formula & symmetry & system & functional & result \\
\hline
AgInSn2S6 & C2/c & - & r²SCAN & total magnetic moment per atom 0.00 μB/atom \\
Na2NiPdF6 & R3 & element: Pd & r2SCAN+U+V (U and V by linear response) & r2SCAN+U+V max. site moment 1.76 μB \\
EuLaRbF6 & P-62c & - & r²SCAN & E_form -4.00 eV/atom \\
Ta7Hf2C8O2 & R-3m & - & r2SCAN+rVV10 & mean atomic volume 11.6 Å^3/atom \\